DFT results

Np<sub>3</sub>CaK<sub>4</sub>O<sub>12</sub> (#229), at 300 kelvin by r²SCAN => third-order force as a percentage of the second-order force for classical thermal displacements 14, percentage contribution of four-phonon processes to the scattering of heat-carrying phonons 23, percent of lattice heat conduction due to interband phonon tunneling 32
PbHfS3 (Pnma), at 600 K by r2SCAN+rVV10 => third-order force as a percentage of the second-order force for classical thermal displacements 25, percentage contribution of four-phonon processes to the scattering of heat-carrying phonons 19, percent of lattice heat conduction due to interband phonon tunneling 24
CdSnSbP (I212121), at 300 K by r2SCAN+rVV10 => third-order force as a percentage of the second-order force for classical thermal displacements 19, percentage contribution of four-phonon processes to the scattering of heat-carrying phonons 16, percent of lattice heat conduction due to interband phonon tunneling 1
ZnRuSbO6 (P42nm), at 600 K by r²SCAN => third-order force as a percentage of the second-order force for classical thermal displacements 20, percentage contribution of four-phonon processes to the scattering of heat-carrying phonons 10, percent of lattice heat conduction due to interband phonon tunneling 11
CoGeF6 (R-3), at 600 K by r2SCAN+U => third-order force as a percentage of the second-order force for classical thermal displacements 24, percentage contribution of four-phonon processes to the scattering of heat-carrying phonons 22, percent of lattice heat conduction due to interband phonon tunneling 16
Ga<sub>2</sub>AgLiTe<sub>4</sub> (#82), at 300 kelvin by r2SCAN+rVV10 => third-order force as a percentage of the second-order force for classical thermal displacements 22, percentage contribution of four-phonon processes to the scattering of heat-carrying phonons 26, percent of lattice heat conduction due to interband phonon tunneling 2
Ba2Ca2As2O (I4/mmm), at 600 K by r2SCAN+rVV10 => third-order force as a percentage of the second-order force for classical thermal displacements 22, percentage contribution of four-phonon processes to the scattering of heat-carrying phonons 13, percent of lattice heat conduction due to interband phonon tunneling 8
Ga<sub>3</sub>CsS<sub>5</sub> (#14), at 300 kelvin by r2SCAN+rVV10 => third-order force as a percentage of the second-order force for classical thermal displacements 19, percentage contribution of four-phonon processes to the scattering of heat-carrying phonons 9, percent of lattice heat conduction due to interband phonon tunneling 15
ZnBa<sub>2</sub>Se<sub>3</sub> (#62), at 300 kelvin by r2SCAN+rVV10 => third-order force as a percentage of the second-order force for classical thermal displacements 21, percentage contribution of four-phonon processes to the scattering of heat-carrying phonons 6, percent of lattice heat conduction due to interband phonon tunneling 10
Mg2ZnTeO6 (R3), at 300 K by r²SCAN => third-order force as a percentage of the second-order force for classical thermal displacements 14, percentage contribution of four-phonon processes to the scattering of heat-carrying phonons 11, percent of lattice heat conduction due to interband phonon tunneling 3
BiCa<sub>2</sub>Na<sub>3</sub>O<sub>6</sub> (#70), at 600 kelvin by r²SCAN => third-order force as a percentage of the second-order force for classical thermal displacements 25, percentage contribution of four-phonon processes to the scattering of heat-carrying phonons 16, percent of lattice heat conduction due to interband phonon tunneling 25
MgTi2VO6 (R3), at 300 K by r2SCAN+U => third-order force as a percentage of the second-order force for classical thermal displacements 16, percentage contribution of four-phonon processes to the scattering of heat-carrying phonons 3, percent of lattice heat conduction due to interband phonon tunneling 3